DFT results

Q: What does scalar-relativistic ωB97M-V give for an isolated pair of neutral Sn and Bi atoms (lowest electronic state found, relative to the separate atoms) (remark: not checked against measurements; lacks spin-orbit coupling, which matters here)?
A: The two-body interaction energy at 2 Å separation is 3.171 eV, the two-body interaction energy at 2.2 Å separation is -0.177 eV and the two-body interaction energy at 2.4 Å separation is -1.465 eV.

Task: estimate the r2SCAN result for wurtzite AlN with Y on 33.3% of the cation sites ((0001) film at 0% biaxial strain, one quasi-random Al32Y16N48 cell) (remark: the same calculation in HSE06 missed its lab check).
Answer: calculated band gap E_g (counting any defect levels) 3.19 eV

Q: What does LAK on r2SCAN geometries give for an O atom (bonded to 2 In and 1 Ga; 3.14 Å from the defect) at an O vacancy (charge 0; the missing O was bonded to 2 In and 2 Zn; nearest metals Zn at 1.5 Å, Zn at 1.9 Å, In at 1.9 Å, In at 2.4 Å and Ga at 3.5 Å) in a-InGaZnO4 (cooling rate 270 K/ps) (remark: such values missed their lab check; a learned potential made the glass)?
A: The ¹⁷O quadrupole coupling constant (C_Q) is 4.26 MHz.

Task: estimate the r2SCAN result for slip by 1/2[1-10] on (111) in TiAl (P4/mmm) (remark: not checked against measurements; a lower, probably false magnetic state was set aside).
Answer: γ_us (normal and lateral relaxation) 588 mJ/m² and fraction of the full slip at which the generalized stacking fault energy peaks, also relaxed laterally 0.32

Task: estimate the PBEsol ΔSCF on r2SCAN+rVV10 geometries result for a Br atom (bonded to Ti; one of 2 alike) of intact adsorbed TiBr4 on amorphous Al2O3 with 7.2 OH per nm² (coverage 0.90 per nm²) (remark: its lab check passed, but had no case like this; one small patch, and a learned potential made the glass; the surface is metastable, as it has a lower form; partly dissociated, with a bond stretched by over 18%; a bond of the surface opens).
Answer: Br 3d5/2 core-level binding energy (CLBE, from the surface's pre-adsorption vacuum level, aligned to one measured peak) 73.15 eV

Q: What does HSE06 give for vacant O site near the boundary between non-crystalline Al2O3 and non-crystalline InGaZnO4 (1.6 Å into the amorphous InGaZnO4 from interface 2, total charge +2, reaction: H in the O vacancy + H on a nearby anion → the vacancy + H2) (remark: one path at one site in one model; the reactants have a lower arrangement; the products have a lower arrangement; not checked against measurements)?
A: The reaction energy, ΔE is 1.04 eV.

Q: What does HSE06 ΔSCF on r2SCAN+rVV10 geometries give for a C atom (in C6H15HfN2; bonded to H, N, C and Hf) of the adsorbed product of the step O-Hf(NEtMe)3* → O-Hf(NEtMe)(NMeCHMe)* + HNEtMe (earlier: Hf(NEtMe)4 binds at O-H and loses NEtMe as HNEtMe) on (101)-oriented α-cristobalite SiO2 with a single-silanol surface concentration of 4.9 × 10¹⁴ cm⁻² (adsorbed at a surface density of 0.61 × 10¹⁴ per cm²) (remark: its lab check passed, but had no case like this; the product may have lower forms)?
A: The C 1s core-level binding energy (CLBE, from the surface's pre-adsorption vacuum level, aligned to one measured peak) is 288.91 eV.

Q: What does r2SCAN with HSE06 band edges give for interstitial Fe in rutile SnO2 (P42/mnm) (remark: a lower state may be missing; less sure for a partly filled d or f shell; an unsure finite-size correction; the host's gap may be too narrow)?
A: The ε(4+/3+) − E_v is 0.40 eV, the E_c − ε(4+/3+) is 2.45 eV, the ε(3+/2+) − E_v is 1.62 eV and the E_c − ε(3+/2+) is 1.23 eV.

Task: estimate the HSE06 result for the Al_Si-V_N associate in beta-Si3N4 (charge -1, spin 1/2, on the N site with 3 Si at a mean 1.73 Å, about Cs symmetry, nucleus: Si with 3 N at 1.76 to 1.78 Å, with the most spin) (remark: the isotropic part lacks core polarization).
Answer: isotropic hyperfine constant a(²⁹Si) -731 MHz and ²⁹Si anisotropic hyperfine parameter b (with A∥ = a + 2b) -34.4 MHz

Q: What does ωB97M-V/C-PCM//B3LYP-D4 give for the aqueous cleavage of the Si-Ge bond of SiH(GeH3)2-GeH3 (a cluster model of SiGe) by OH⁻ (3 further explicit waters, etchant at 1 mol/L, associative path) (remark: this method missed its lab check; the change with temperature is unreliable; ωB97M-V's barriers for Ge and SiGe are far above those from measured etch rates)?
A: The log10 of the Eyring rate constant per bond (s⁻¹) at 80 °C and 1 M etchant is 4.9.

Q: What does r2SCAN+rVV10 give for the reaction Si-O + NH3 → Si-NH2 + H-O of one molecule with one Si-O bond in porous organosilicate glass (SiCOH) with two methyl groups to three Si (modelled as Si27C18O45H54) (at one 1.63 Å bond picked as typical, with the attacked Si bonded to 4 O, and the leaving O to 2 Si at an angle of 137° to the bond, at the transition state) (remark: the glass is a bond-switching model)?
A: The QTAIM charge of the attacked Si center is 3.22 e, the AIM charge on the departing oxygen atom is -1.56 e, the AIM charge on the nitrogen atom from the reactant molecule is -1.53 e and the QTAIM charge of the transferred H atom is 0.53 e.

Task: estimate the HSE06 result for Re on Si's site in diamond cubic Si (Fd-3m) (charge +1, spin 1, about Td symmetry, nucleus: Si with 4 Si at 2.35 to 2.37 Å, 3.88 Å from the atom with the most spin, mean of 12 alike) (remark: a mean over unlike nuclei or directions; the isotropic part lacks core polarization).
Answer: ²⁹Si principal hyperfine coupling constant (smallest in magnitude) -11.2 MHz, ²⁹Si A-tensor principal component of second-largest magnitude -11.3 MHz and largest-magnitude principal value of the ²⁹Si hyperfine tensor -16.1 MHz